Simulation summary

Pb4CdS5 (space group Immm), neutral Pb-on-S antisite (site 1 of 3), 30-atom cell, from the pure elements; SCAN (remark: doubtful: it includes the strain energy of another functional's geometry); defect formation energy 3.30 eV
SrPdAs (space group P6₃/mmc), Co_Pd, 1 of 8 replaced; MGGAC; degree of spin polarisation around EF -14.98 %; net spin magnetisation per cell 2.686 Bohr magnetons; maximum atom-resolved spin moment 2.131 Bohr magnetons